Simulation summary

bare Ru(0001) versus amorphous Al2O3 with 7.2 OH per nm², initial uptake of (1-ethyl-1,4-cyclohexadiene)(ethylbenzene)ruthenium with no inhibitor, precursor at 10 Pa; transition-state theory on optB88-vdW//r2SCAN+rVV10 (no better than guessing on published processes) (remark: r2SCAN+rVV10 missed its lab check on sticking probabilities; first steps on ideal surfaces, not a film's selectivity; one patch of a glass that a learned potential made; the limits are for a further step that takes 1 s or no time; the slab has a lower form; this approach missed its lab check on selectivity; uptake on Al2O3 may be too low; uptake on Ru(0001) may be too high); lower limit of log10 of the uptake rate on Ru(0001) over that on Al2O3 (150 °C): 0.0; lower limit of log10 of the uptake rate on Ru(0001) over that on Al2O3 (250 °C): 7.8; lower limit of log10 of the uptake rate on Ru(0001) over that on Al2O3 (350 °C): 7.6; upper limit of log10 of the uptake rate on Ru(0001) over that on Al2O3 (150 °C): 15.1; upper limit of log10 of the uptake rate on Ru(0001) over that on Al2O3 (250 °C): 16.1; upper limit of log10 of the uptake rate on Ru(0001) over that on Al2O3 (350 °C): 16.4